DFT results

With r2SCAN + SOC, we obtain for C₁₅H₁₁ClLiN₃O₄ (P1̄) a valence spin splitting of 0.00 meV, a valence spin splitting coefficient α of 0.00 eV Å, a conduction spin splitting of 0.00 meV and a conduction spin splitting coefficient α of 0.00 eV Å.
Calculations on Na₂Tl₃OsO₆ (C2/m) with r²SCAN yield a net moment of 0.08 μB per atom.